DFT results

Calculations on Cd2MgZnSn4O12 (space group R3, no. 146) with r2SCAN (remark: doubtful: it includes the strain energy of another functional's geometry) yield a mixing enthalpy with respect to R3 CdZnSn2O6 and R3 CdMgSn2O6 of 0.489 meV per atom.